compound & symmetry & case & theory & remark & result \\
\hline
barium zirconium tin oxide (Ba2ZrSnO6) & P4/mmm & (001) plane strained biaxially by -1.2% & DFT (LDA) & - & orientationally averaged effective hole mass (harmonic average) 1.341 m_0; E_strained − E_unstrained 4.882 meV per atom; average in-plane stress (σxx + σyy)/2 (tensile > 0) -4.722 GPa \\
LiH2OI & Cmcm & - & PBEsol+D3 & doubtful & orientationally averaged effective hole mass (harmonic average) 0.772 m_0 \\
MgPbS2 & Pmmn & +2% uniaxial strain along [100] & DFT-PBEsol & - & lowest zone-center optical phonon frequency (negative if imaginary) -67.28 cm⁻¹; direction-averaged optical dielectric constant 9.611; static refractive index n(0) averaged over directions 3.100 \\
K5NaSe3 & P-62m & - & DFT-PBEsol & - & calculated band gap 1.2 eV \\